[DFT-HSE06] a-Al40O60, Rh dopant on an Al site, mean over sites (remark: this method failed its lab check; a learned potential made the glass): (+1/0) CTL above the VBM = 1.31 eV, (+1/0) CTL below the CBM = 4.15 eV, (0/-1) CTL above the VBM = 3.10 eV, (0/-1) CTL below the CBM = 2.36 eV, (-1/-2) CTL above the VBM = 4.68 eV, (-1/-2) CTL below the CBM = 0.78 eV